First-principles data

When Al(CH3)2Cp adsorbed on Al/Cu-terminated θ-CuAl2(101) is calculated with rev-vdW-DF2, the shortest interfacial Al–Cu bond, adsorbate Al to surface Cu is 2.52 Å, the shortest Al-Al bond length at the adsorbate/surface interface is 2.95 Å, the shortest interfacial C–Al bond, adsorbate C to surface Al is 2.19 Å, the r$_{max}$(Al–C), adsorbate-internal bonds is 2.34 Å and the maximum C-C bond length within the adsorbate is 1.46 Å. When Al(iPr-amd)I2 adsorbed on Al/Cu-terminated η2-CuAl(001) (axes b < c < a) (iPr-amd: N,N'-diisopropylacetamidinate) is calculated with rev-vdW-DF2 (remark: some starts fell apart, so it may be short-lived), the shortest interfacial Al–Cu bond, adsorbate Al to surface Cu is 2.31 Å, the shortest Al-Al bond length at the adsorbate/surface interface is 3.15 Å, the shortest interfacial N–Al bond, adsorbate N to surface Al is 2.02 Å, the shortest interfacial I–Al bond, adsorbate I to surface Al is 2.85 Å, the maximum C-C bond length within the adsorbate is 1.54 Å and the r$_{max}$(C–N), adsorbate-internal bonds is 1.50 Å.